Simulation summary

Within r2SCAN+rVV10, Ca₄BiS₂ (space group Cmcm, orthorhombic) is found to have an electron occupation of the 6s subshell per bismuth atom of 1.8, a centre of gravity of the occupied Bi 6s states with respect to the top of the valence band of -10.53 eV, an electron occupation of the 6p subshell per bismuth atom of 4.9, a centre of gravity of the occupied Bi 6p states with respect to the top of the valence band of -1.96 eV, an electron occupation of the 3p subshell per sulfur atom of 5.4 and a centre of gravity of the occupied S 3p states with respect to the top of the valence band of -4.18 eV.
AlCrUO₆ (space group P3̄1c, trigonal) was studied in r2SCAN+U, where its electron occupation of the 5f subshell per uranium atom equals 2.3, its centre of gravity of the occupied U 5f states with respect to the top of the valence band equals -2.85 eV, its electron occupation of the 2p subshell per oxygen atom equals 4.8 and its centre of gravity of the occupied O 2p states with respect to the top of the valence band equals -3.29 eV.
Within r2SCAN+rVV10, Tl₂InCl₃ (space group Cmcm, orthorhombic) is found to have an electron occupation of the 6s subshell per thallium atom of 1.9, a centre of gravity of the occupied Tl 6s states with respect to the top of the valence band of -3.75 eV, an electron occupation of the 6p subshell per thallium atom of 0.8, an electron occupation of the 5s subshell per indium atom of 1.8, a centre of gravity of the occupied In 5s states with respect to the top of the valence band of -2.16 eV and an electron occupation of the 5p subshell per indium atom of 0.9.
Within r²SCAN, Na₂LaBiO₄ (space group P2/m, monoclinic) is found to have an electron occupation of the 5d subshell per lanthanum atom of 1.2, a centre of gravity of the occupied La 5d states with respect to the top of the valence band of -2.86 eV, an electron occupation of the 4f subshell per lanthanum atom of 0.3, a centre of gravity of the occupied La 4f states with respect to the top of the valence band of -1.82 eV, an electron occupation of the 6s subshell per bismuth atom of 1.8 and a centre of gravity of the occupied Bi 6s states with respect to the top of the valence band of -8.63 eV.
Mg₅InSn₃ (space group P6₃/mcm, hexagonal) was studied in r²SCAN, where its electron occupation of the 5p subshell per tin atom equals 3.7 and its occupied Sn 5p band center relative to the Fermi level equals -2.66 eV.
Ni₇Pd₂As₂ (space group P1̄, triclinic) was studied in r²SCAN, where its electron occupation of the 3d subshell per nickel atom equals 8.9, its occupied Ni 3d band center relative to the Fermi level equals -1.90 eV, its electron occupation of the 4d subshell per palladium atom equals 9.3, its occupied Pd 4d band center relative to the Fermi level equals -3.29 eV, its electron occupation of the 4s subshell per arsenic atom equals 1.6 and its occupied As 4s band center relative to the Fermi level equals -12.79 eV.
TiTaNbRh (space group P4mm, tetragonal) was studied in r²SCAN, where its electron occupation of the 3d subshell per titanium atom equals 2.8, its occupied Ti 3d band center relative to the Fermi level equals -1.64 eV, its electron occupation of the 5d subshell per tantalum atom equals 3.9, its occupied Ta 5d band center relative to the Fermi level equals -2.55 eV, its electron occupation of the 4d subshell per niobium atom equals 4.4 and its occupied Nb 4d band center relative to the Fermi level equals -1.83 eV.
MgPdZnGa₂ (space group P2₁/m, monoclinic) was studied in r²SCAN, where its electron occupation of the 4p subshell per gallium atom equals 2.6 and its occupied Ga 4p band center relative to the Fermi level equals -3.70 eV.
Within r²SCAN, GaZr₄N₃ (space group P6₃/mmc, hexagonal) is found to have an electron occupation of the 4s subshell per gallium atom of 1.2, an occupied Ga 4s band center relative to the Fermi level of -6.17 eV, an electron occupation of the 4p subshell per gallium atom of 2.2, an occupied Ga 4p band center relative to the Fermi level of -2.44 eV, an electron occupation of the 4d subshell per zirconium atom of 2.6 and an occupied Zr 4d band center relative to the Fermi level of -3.55 eV.
Within r2SCAN+U, Tl₃Mg₂CoF₉ (space group P3̄m1, trigonal) is found to have an electron occupation of the 2p subshell per fluorine atom of 5.7 and a centre of gravity of the occupied F 2p states with respect to the top of the valence band of -3.38 eV.
Within r²SCAN, Ba₂RhIr₃Sb₄ (space group P4̄m2, tetragonal) is found to have an electron occupation of the 5p subshell per barium atom of 6.0, an occupied Ba 5p band center relative to the Fermi level of -13.23 eV, an electron occupation of the 4d subshell per rhodium atom of 8.5, an occupied Rh 4d band center relative to the Fermi level of -2.44 eV, an electron occupation of the 5d subshell per iridium atom of 8.3 and an occupied Ir 5d band center relative to the Fermi level of -2.61 eV.
Ra2ThTiO6 (space group Fm-3m) was studied in r²SCAN, where its electron occupation of the 6d subshell per thorium atom equals 1.6, its centre of gravity of the occupied Th 6d states with respect to the top of the valence band equals -2.55 eV, its electron occupation of the 5f subshell per thorium atom equals 0.8, its centre of gravity of the occupied Th 5f states with respect to the top of the valence band equals -1.43 eV, its electron occupation of the 3d subshell per titanium atom equals 1.9 and its centre of gravity of the occupied Ti 3d states with respect to the top of the valence band equals -2.62 eV.
Rb₂CeAc₂O₆ (space group C2/m, monoclinic) was studied in r²SCAN, where its electron occupation of the 4p subshell per rubidium atom equals 5.9, its centre of gravity of the occupied Rb 4p states with respect to the top of the valence band equals -10.04 eV, its electron occupation of the 5d subshell per cerium atom equals 1.5, its centre of gravity of the occupied Ce 5d states with respect to the top of the valence band equals -1.77 eV, its electron occupation of the 4f subshell per cerium atom equals 0.9 and its centre of gravity of the occupied Ce 4f states with respect to the top of the valence band equals -0.61 eV.
Within r²SCAN, La2NiRh (space group Amm2) is found to have an electron occupation of the 5d subshell per lanthanum atom of 2.2, an occupied La 5d band center relative to the Fermi level of -2.16 eV, an electron occupation of the 4f subshell per lanthanum atom of 0.2, an occupied La 4f band center relative to the Fermi level of -1.77 eV, an electron occupation of the 3d subshell per nickel atom of 8.9 and an occupied Ni 3d band center relative to the Fermi level of -1.72 eV.
CaAu₂GaAl (space group P4/nmm, tetragonal) was studied in r²SCAN, where its electron occupation of the 5d subshell per gold atom equals 9.6, its occupied Au 5d band center relative to the Fermi level equals -5.38 eV, its electron occupation of the 4s subshell per gallium atom equals 1.4, its occupied Ga 4s band center relative to the Fermi level equals -6.39 eV, its electron occupation of the 4p subshell per gallium atom equals 2.5 and its occupied Ga 4p band center relative to the Fermi level equals -3.26 eV.
CaSc3Pd8 (space group R3m) was studied in r²SCAN, where its electron occupation of the 3d subshell per scandium atom equals 1.7, its occupied Sc 3d band center relative to the Fermi level equals -2.24 eV, its electron occupation of the 4d subshell per palladium atom equals 9.3 and its occupied Pd 4d band center relative to the Fermi level equals -3.17 eV.
SrPd₂InGa₂ (space group P3̄m1, trigonal) was studied in r²SCAN, where its electron occupation of the 4s subshell per gallium atom equals 1.3, its occupied Ga 4s band center relative to the Fermi level equals -6.15 eV, its electron occupation of the 4p subshell per gallium atom equals 2.3 and its occupied Ga 4p band center relative to the Fermi level equals -2.62 eV.
Within r2SCAN+rVV10, InAlTe2 (space group I4/mcm) is found to have an electron occupation of the 5p subshell per tellurium atom of 4.4 and a centre of gravity of the occupied Te 5p states with respect to the top of the valence band of -2.81 eV.
Within r²SCAN, ordered Mg₀.₇Zn₀.₃ (space group C2/m, monoclinic) is found to have an electron occupation of the 3d subshell per zinc atom of 10 and an occupied Zn 3d band center relative to the Fermi level of -7.60 eV.
Within r²SCAN, LaCo₆Sn₄ (space group P6̄m2, hexagonal) is found to have an electron occupation of the 5d subshell per lanthanum atom of 2.5, an occupied La 5d band center relative to the Fermi level of -2.46 eV, an electron occupation of the 4f subshell per lanthanum atom of 0.2, an occupied La 4f band center relative to the Fermi level of -1.50 eV, an electron occupation of the 3d subshell per cobalt atom of 7.8 and an occupied Co 3d band center relative to the Fermi level of -2.31 eV.
Within r2SCAN+rVV10, Cs5H3Br2 (space group C2/m) is found to have an electron occupation of the 5p subshell per cesium atom of 6.0, a centre of gravity of the occupied Cs 5p states with respect to the top of the valence band of -8.34 eV, an electron occupation of the 1s subshell per hydrogen atom of 1.6, a centre of gravity of the occupied H 1s states with respect to the top of the valence band of -0.38 eV, an electron occupation of the 4p subshell per bromine atom of 5.8 and a centre of gravity of the occupied Br 4p states with respect to the top of the valence band of -2.54 eV.
Within r²SCAN, LiTaO3 (space group P-1) is found to have an electron occupation of the 5d subshell per tantalum atom of 2.3, a centre of gravity of the occupied Ta 5d states with respect to the top of the valence band of -3.48 eV, an electron occupation of the 2p subshell per oxygen atom of 5.0 and a centre of gravity of the occupied O 2p states with respect to the top of the valence band of -2.01 eV.
Within r²SCAN, Na₂TlYF₈ (space group Pmmm, orthorhombic) is found to have an electron occupation of the 2p subshell per fluorine atom of 5.6 and a centre of gravity of the occupied F 2p states with respect to the top of the valence band of -1.47 eV.
La₂AuZn (space group Fm3̄m, cubic) was studied in r²SCAN, where its electron occupation of the 3d subshell per zinc atom equals 9.9 and its occupied Zn 3d band center relative to the Fermi level equals -7.34 eV.